{"compound": "CaLaPt4", "space_group": "Immm", "method": "PET-OMat-S (machine-learned potential)", "modulus of rigidity (Hill average) [GPa]": 29.89, "VRH-averaged elastic modulus E [GPa]": 81.42, "Poisson's ratio from the Hill-averaged bulk and shear moduli": 0.362, "polycrystalline longitudinal sound velocity [km/s]": 3.419, "polycrystalline transverse sound velocity [km/s]": 1.591, "θ_D from elastic constants [K]": 189.0}